CaNi4O8 [R-3m] by PBEsol+DMFT -> largest lasting moment of a d shell in the paramagnet 1.771 μB, largest instantaneous moment of a d shell 1.838 μB
ruthenium dioxide [P4<sub>2</sub>/mnm] by PBEsol+DMFT -> largest lasting moment of a d shell in the paramagnet 0.666 μB, largest instantaneous moment of a d shell 1.667 μB
NiPt<sub>2</sub>Cr [I-4m2] by PBEsol+DMFT -> largest lasting moment of a d shell in the paramagnet 2.483 μB, largest instantaneous moment of a d shell 3.066 μB
Ru2Al3 [I4/mmm], (110) surface, 4.3 Å film by PBEsol+DMFT -> largest lasting moment of a d shell in the paramagnet 0.226 μB, largest instantaneous moment of a d shell 1.441 μB, mass enhancement of the quasiparticles 1.278
Mn<sub>4</sub>NbZr [P-3m1] by PBEsol+DMFT -> largest lasting moment of a d shell in the paramagnet 2.123 μB, largest instantaneous moment of a d shell 2.874 μB
AgNbHf<sub>2</sub> [P4/mmm] by PBEsol+DMFT -> largest lasting moment of a d shell in the paramagnet 0.176 μB, largest instantaneous moment of a d shell 1.746 μB, mass enhancement of the quasiparticles 1.056
Na2InRhO4 [P2/m], Pb substituting for Na (site 1 of 2), 1 in 8 by PBEsol+DMFT -> largest lasting moment of a d shell in the paramagnet 0.824 μB, largest instantaneous moment of a d shell 1.191 μB
TaRuPd2 [P4/mmm] by PBEsol+DMFT -> largest lasting moment of a d shell in the paramagnet 0.166 μB, largest instantaneous moment of a d shell 1.491 μB
NiPdF<sub>6</sub>(11-20) slab [R-3], t<sub>film</sub> = 4.9 Å by PBEsol+DMFT -> largest lasting moment of a d shell in the paramagnet 1.943 μB, largest instantaneous moment of a d shell 1.960 μB
Sc2FePt [Fm-3m], neutral O interstitial, 32-atom cell by PBEsol+DMFT -> largest lasting moment of a d shell in the paramagnet 1.012 μB, largest instantaneous moment of a d shell 1.913 μB
Na2FeBr4 [Cmmm], Cl substituting for Br (5-fold site), 6.25% Cl by PBEsol+DMFT -> largest lasting moment of a d shell in the paramagnet 3.893 μB, largest instantaneous moment of a d shell 3.907 μB
AuCr<sub>2</sub>Se<sub>4</sub> [Fd-3m] by PBEsol+DMFT -> largest lasting moment of a d shell in the paramagnet 3.113 μB, largest instantaneous moment of a d shell 3.359 μB
Ni3Au2In2 [R-3m], (0001) surface, 6.7 Å film by PBEsol+DMFT -> largest lasting moment of a d shell in the paramagnet 0.218 μB, largest instantaneous moment of a d shell 0.981 μB, mass enhancement of the quasiparticles 1.399
V3S4 [P63/m], O substituting for S (6-fold site), 1 in 16 by PBEsol+DMFT -> largest lasting moment of a d shell in the paramagnet 0.635 μB, largest instantaneous moment of a d shell 1.946 μB
TiCrSiN(11-20) slab [R3m], t<sub>film</sub> = 5.8 Å by PBEsol+DMFT -> largest lasting moment of a d shell in the paramagnet 3.780 μB, largest instantaneous moment of a d shell 3.965 μB
Au<sub>4</sub>Ni<sub>5</sub> [I4/mmm] by PBEsol+DMFT -> largest lasting moment of a d shell in the paramagnet 0.409 μB, largest instantaneous moment of a d shell 1.022 μB, mass enhancement of the quasiparticles 2.729
GaZn<sub>2</sub>Ir<sub>4</sub>Ti [P4/mmm], v<sub>Ga</sub><sup>×</sup>, 32 atoms per supercell by PBEsol+DMFT -> largest lasting moment of a d shell in the paramagnet 0.047 μB, largest instantaneous moment of a d shell 1.526 μB
Fe3Al [Fm-3m], neutral Al-on-Fe antisite (next to 8 Fe), 32-atom cell by PBEsol+DMFT -> largest lasting moment of a d shell in the paramagnet 2.317 μB, largest instantaneous moment of a d shell 2.608 μB
CrRb<sub>3</sub>O<sub>8</sub> [I-42m], Mo<sub>Cr</sub>, site fraction 1/4 by PBEsol+DMFT -> largest lasting moment of a d shell in the paramagnet 1.114 μB, largest instantaneous moment of a d shell 1.824 μB
CoPdO<sub>2</sub> delafossite, Ca<sub>Pd</sub>, site fraction 1/7 by PBEsol+DMFT -> largest lasting moment of a d shell in the paramagnet 0.112 μB, largest instantaneous moment of a d shell 1.032 μB
PtCo<sub>8</sub>RhNi [Cm] by PBEsol+DMFT -> largest lasting moment of a d shell in the paramagnet 1.012 μB, largest instantaneous moment of a d shell 1.701 μB, mass enhancement of the quasiparticles 2.504
Al<sub>2</sub>CoFe, film, in (110) orientation,, about 8 Å thick, with nickel in place of the outermost cobalt by PBEsol+DMFT -> largest lasting moment of a d shell in the paramagnet 1.509 μB, largest instantaneous moment of a d shell 2.078 μB, mass enhancement of the quasiparticles 2.682
Ti3Nb2C4 [C2/m], N substituting for C (next to 1 Nb and 5 Ti), 1 in 12 by PBEsol+DMFT -> largest lasting moment of a d shell in the paramagnet 0.093 μB, largest instantaneous moment of a d shell 1.675 μB
GaMnGe [I4/mmm], v<sub>Ge</sub><sup>×</sup>, 30 atoms per supercell by PBEsol+DMFT -> largest lasting moment of a d shell in the paramagnet 2.704 μB, largest instantaneous moment of a d shell 3.084 μB